[vdW-DF2] KPbP (#186), K(Pb) (q = 0) center, 24-atom cell: net magnetic moment of the simulation cell (spin only) = 1 μ_B, maximum atom-resolved spin moment = 0.155 μ_B
[LC-ωPBE] Zn8S2TeSe5 (Pm): optical absorption threshold at 10 per micron = 7.686 eV, reflectance at 589 nm = 11.81 %, refractive index at 589 nm = 2.047, extinction coefficient at 589 nm = 0.000, refractive index at 193 nm = 2.374, extinction coefficient at 193 nm = 0.000
[optB88-vdW] Hf₂Ti₂N₃ (#12) (remark: doubtful: it includes the strain energy of another functional's geometry): enthalpy of formation = -1.93 eV per atom
[PET-MAD-S 1.6 (machine-learned potential)] RuGa2Al6 (P31m), neutral Ru-on-Al antisite (13-fold site), 27-atom cell, from the pure elements: ΔE_f = -1.06 eV
[r²SCAN0] Sc5InGaN7 (R3m), Ti substituting for Sc (site 3 of 5), 20% Ti (remark: doubtful): net magnetic moment of the simulation cell (spin only) = 0.125 μ_B, maximum atom-resolved spin moment = 0.099 μ_B
[rVV10] Hf2Zr3Se7Te3 (Cm), sheet, 1 layer: density of states N(E) averaged over approximately E_F ± 0.2 eV = 0.213 states/eV per atom
[DFT (PBEsol)] Pt₇Ni₅ (#10) (remark: doubtful: it relaxed to a cell whose proportions differ from the given one's by over 8%): density of states N(E) averaged over approximately E_F ± 0.4 eV = 1.502 states/eV per atom, spin polarization around the Fermi energy = -33.38 %, maximum atom-resolved spin moment = 0.703 μ_B
[DFT (PBEsol)] Zr₅Al₂Sb (#69), Sn(Sb) center, 1 in 4: substitutional energy = 0.65 eV
[DFT (r2SCAN)] Li2NiIn (F-43m), Au substituting for Li (next to 4 Li and 4 Ni), 1 in 16: density of states N(E) averaged over approximately E_F ± 0.4 eV = 0.434 states/eV per atom
[hybrid DFT (HSE06)] BaMgAu₂Zn(100) surface (#119), 6.5 Å film (remark: doubtful: it includes the strain energy of another functional's geometry): surface energy σ = 0.70 J/m2
[DFT (PBEsol)] Rb2UO4 (I4/mmm): unit-cell parameter a = 4.331 angstrom, length of lattice vector c = 13.90 angstrom [experiment: a = 4.345, c = 13.83 Å (K2MgF4 type)]
[WC] chalcopyrite CuFeS₂ (remark: not the ground state; doubtful): density of states N(E) averaged over approximately E_F ± 0.4 eV = 0.826 states/eV per atom
[DFT (r2SCAN)] Ca₂Pd₆Sn (#164): average volume per atom = 18.9 Å3/atom
[DFT (PBEsol)] AuCuIn₂Sn₄ (#10): density of states N(E) averaged over approximately E_F ± 0.4 eV = 0.437 states/eV per atom
[DFT (PBEsol)] double perovskite Ba₂MgUO₆, H(O) center, 1 in 18: substitutional energy = 4.19 eV
[r²SCAN+rVV10] SnPtO4 (I41md), (110) surface, 4.6 Å film: conduction band minimum below the vacuum level = 6.07 eV
[DFT (r2SCAN)] Ba2CaYTe4 (P2/m), Zr substituting for Y, 1 in 4: density of states N(E) averaged over approximately E_F ± 0.4 eV = 0.345 states/eV per atom
[DFT (r2SCAN)] Ti₃CoPd₂(110) surface (#123), 7.9 Å film: net magnetic moment μ = 0.32 μB/atom
[hybrid DFT (HSE06)] CsBH₄ (#216): unit-cell parameter a = 7.382 angstrom, theoretical density = 2.440 g/cc, average nearest-neighbor distance = 1.547 angstrom, minimum distance between any two atoms = 1.227 angstrom [experiment: CsBH4 (fcc, Fm-3m): density 2.404 g/cm³ (298 K)]
[r²SCAN+D3(BJ)-ATM] TiSnSe₄ (#2), In(Sn) center, 1 in 4 (remark: doubtful: it includes the strain energy of another functional's geometry): substitutional energy = 0.11 eV
[r²SCAN-L] LaYAu₈Ag₄ (#123) (remark: doubtful: it includes the strain energy of another functional's geometry): alloy formation enthalpy from the I4/mmm parent compounds LaAu₄Ag₂ and YAu₄Ag₂ = 1.071 meV atom⁻¹
[hybrid DFT (HSE06)] Ag₂HgGeSTe₃ (#8), Br(S) center, 1 in 4 (remark: doubtful: it includes the strain energy of another functional's geometry): substitutional energy = 0.35 eV
[DFT (r2SCAN)] KLiCdO₂ (#12): B_0 = 55 GPa
[optB88-vdW] MgZrRh (#62), Ir(Rh) center, 1 in 8 (remark: doubtful: it includes the strain energy of another functional's geometry): substitutional energy = -0.24 eV